Q: What does PBEsol on HSE06 geometries give for Be on Si's site next to Ti on Si's site in 4H-SiC (P63mc) (4H polytype, charge -1, spin 1/2, on the hexagonal site of Si and the quasi-cubic site of Si, about C1 symmetry, nucleus: C with 4 Si at 1.89 to 1.90 Å, 2.96 Å from the atom with the most spin)?
A: The A_iso(¹³C) is 7.79 MHz, the dipolar ¹³C hyperfine coupling constant T (A∥ = a_iso + 2T) is 6.60 MHz and the N↑ − N↓ in the atom's Voronoi cell is 0.059 electrons.

Q: What does r2SCAN on HSE06 geometries give for the beryllium-magnesium pair (Be_C–Mg_C) in C (#227) (charge +1, spin 1/2, about Cs symmetry, nucleus: C with 3 C at 1.48 to 1.52 Å and 1 Mg at 2.02 Å, with the most spin, mean of 2 alike) (remark: in a test radical the isotropic part was over 25% off the all-electron value)?
A: The A_iso(¹³C) is 92.4 MHz and the dipolar ¹³C hyperfine coupling constant T (A∥ = a_iso + 2T) is 44.7 MHz.

Q: What does DD-PBE0 on HSE06 geometries give for the carbon-vacancy pair (C_N–V_B) in BN (#216) (charge 0, spin 1, about C3v symmetry, nucleus: C with 3 B at 1.56 Å, part of the defect, 2.78 Å from the atom with the most spin)?
A: The A_iso(¹³C) is -1.60 MHz, the dipolar ¹³C hyperfine coupling constant T (A∥ = a_iso + 2T) is -4.10 MHz and the N↑ − N↓ in the atom's Voronoi cell is -0.081 electrons.